Calculated properties

ZrAl$_2$SrO$_6$ (Imm2)
functional: PBE+U
remark: doubtful
directionally averaged hole effective mass (harmonic mean): 1.287 m_e

berlinite-type GaPO$_4$, +2.4% (0001) biaxial strain
functional: DFT-LDA
remark: doubtful
directionally averaged hole effective mass (harmonic mean): 5.906 m_e

cubic BiAgCs$_2$Cl$_6$, -2.4% (111) biaxial strain
functional: DFT-LDA
directionally averaged hole effective mass (harmonic mean): 0.326 m_e
strain energy per atom: 4.430 meV atom⁻¹
average in-plane stress (tensile positive): -1.030 GPa

TiZrSrBaO$_6$ (Pmm2), +0.75% [001] uniaxial strain
functional: DFT (PBE)
remark: doubtful
directionally averaged hole effective mass (harmonic mean): 1.332 m_e

Al$_3$As$_2$Sb (Cm), +3% (001) biaxial strain
functional: DFT (PBEsol)
directionally averaged hole effective mass (harmonic mean): 0.187 m_e
strain energy per atom: 14.88 meV atom⁻¹
average in-plane stress (tensile positive): 3.129 GPa

HfSi$_2$O$_6$ (C2/c)
functional: DFT (PBEsol)
remark: doubtful
directionally averaged hole effective mass (harmonic mean): 2.587 m_e

CuAgBr$_2$ (P3m1), under biaxial strain of +1.5% in the (0001) plane, other dimensions fixed
functional: GFN1-xTB (tight binding)
remark: doubtful
directionally averaged hole effective mass (harmonic mean): 3.219 m_e

Li8GeO6 (P63cm), +3% uniaxial strain along [1-100]
functional: DFT (r2SCAN)
directionally averaged hole effective mass (harmonic mean): 2.339 m_e
strain energy per atom: 3.234 meV atom⁻¹
uniaxial stress (tension positive): 3.671 GPa

Ge$_2$ZrSiO$_6$ (Pmm2), at the lattice parameters of Ge$_2$ZrTiO$_6$
functional: DFT (r2SCAN)
directionally averaged hole effective mass (harmonic mean): 0.726 m_e

Bi$_2$Sb$_4$Te$_9$, two-dimensional structure, biaxial strain ε$_∥$ = -2%
functional: rSCAN
directionally averaged hole effective mass (harmonic mean): 0.250 m_e

Sn$_2$ZrGeSi$_2$N$_8$ (Pm), -4.5% [001] uniaxial strain
functional: DFT (PBE)
directionally averaged hole effective mass (harmonic mean): 1.711 m_e
strain energy per atom: 7.606 meV atom⁻¹
uniaxial stress (tension positive): -3.243 GPa

HfZr$_3$O$_8$ (Amm2), -1% [100] uniaxial strain
functional: DFT (PBE)
remark: doubtful
directionally averaged hole effective mass (harmonic mean): 1.305 m_e

ZrHf$_3$S$_5$Se$_3$ (Pm), +4.5% [100] uniaxial strain, lateral dimensions fixed
functional: DFT-LDA
directionally averaged hole effective mass (harmonic mean): 0.342 m_e
strain energy per atom: 18.65 meV atom⁻¹
uniaxial stress (tension positive): 5.958 GPa

Al$_4$Zn$_3$Mg$_3$N$_8$ (C2)
functional: mBJ
directionally averaged hole effective mass (harmonic mean): 1.267 m_e

Ti$_2$ZrPb$_3$O$_9$ (Pmm2), +3% (010) biaxial strain
functional: vdW-DF-C09
directionally averaged hole effective mass (harmonic mean): 0.492 m_e
strain energy per atom: 13.84 meV atom⁻¹
average in-plane stress (tensile positive): 5.165 GPa

MgSiN2 (P3m1)
functional: PBE+D3(BJ)
remark: doubtful
directionally averaged hole effective mass (harmonic mean): 1.006 m_e

Al$_3$YO$_6$ (Cm), at the lattice parameters of ScAl$_3$O$_6$
functional: DFT (PBE)
remark: doubtful
directionally averaged hole effective mass (harmonic mean): 1.299 m_e

SnMgO$_3$ (Pm$\bar{3}$m)
functional: DFT (PBEsol)
remark: doubtful
directionally averaged hole effective mass (harmonic mean): 1.200 m_e

NaAlTe2 (I4/mcm)
functional: GLLB-SC
remark: doubtful
directionally averaged hole effective mass (harmonic mean): 0.529 m_e

YSc2Al3N6 (C2/m), +2% biaxial strain in the (001) plane
functional: DFT (r2SCAN)
directionally averaged hole effective mass (harmonic mean): 0.477 m_e

cubic LaAlO3 (Pm-3m), +1.12% shear strain between [001] and [110]
functional: DFT (r2SCAN)
directionally averaged hole effective mass (harmonic mean): 0.916 m_e

Ge$_6$SSe$_2$Te$_3$ (C2)
functional: GLLB-SC
remark: doubtful
directionally averaged hole effective mass (harmonic mean): 0.139 m_e

RbCsClI (P4mm), -2.4% (001) biaxial strain
functional: optB88-vdW
remark: doubtful
directionally averaged hole effective mass (harmonic mean): 1.162 m_e

rhombohedral TaBiBa$_2$O$_6$, -2% (0001) biaxial strain
functional: DFT (PBE)
directionally averaged hole effective mass (harmonic mean): 0.404 m_e
strain energy per atom: 8.975 meV atom⁻¹
average in-plane stress (tensile positive): -4.238 GPa

WSnS$_5$ (C2), shear strain of +3% between the [010] and [100] directions
functional: DFT (PBEsol)
remark: doubtful: the cells may differ in a second way, such as a distortion that only some of them made, so their differences needn't come from the stated change
directionally averaged hole effective mass (harmonic mean): 0.831 m_e
strain energy per atom: -0.861 meV atom⁻¹
shear stress: -0.048 GPa

HfSeTe, two-dimensional structure
functional: DFT (PBE)
remark: doubtful: the gap is so narrow that the bands may be inverted
directionally averaged hole effective mass (harmonic mean): 0.523 m_e

NbAu$_3$Se$_4$ (P$\bar{4}$3m)
functional: DFT (PBE)
directionally averaged hole effective mass (harmonic mean): 0.440 m_e
Voigt–Reuss–Hill shear modulus: 16.57 GPa
aggregate Young's modulus Y (VRH): 42.22 GPa
stiffness matrix element C11: 61.82 GPa
stiffness matrix element C12: 15.77 GPa

InGa2AlP4 (Cm)
functional: DFT-LDA
directionally averaged hole effective mass (harmonic mean): 0.203 m_e

Sn$_3$HfO$_8$ (C222)
functional: mBJ
remark: doubtful
directionally averaged hole effective mass (harmonic mean): 3.464 m_e

GaAlN2 (C2)
functional: rSCAN
directionally averaged hole effective mass (harmonic mean): 0.495 m_e

Zn$_2$STe (P3m1), shear strain of +3.38% between the [1$\bar{1}$00] and [11$\bar{2}$0] directions
functional: DFT (PBE)
remark: doubtful: the gap is so narrow that the bands may be inverted
directionally averaged hole effective mass (harmonic mean): 0.208 m_e

ZnSnMg$_4$O$_6$ (P2/m)
functional: DFT (PBEsol)
directionally averaged hole effective mass (harmonic mean): 1.653 m_e